We ran DFT-PBE on the (001) facet of orthorhombic zirconium disilicide (ZrSi₂) (Cmcm, no. 63) (thickness t = 3.7 Å) and found that its surface energy is 1.55 J/m2.
When the (112̄0) facet of rhombohedral KNdTe₂ (R3̄m, no. 166) (thickness t = 4.6 Å) is calculated with r²SCAN+D4, the magnetic moment is 0.75 μB/atom.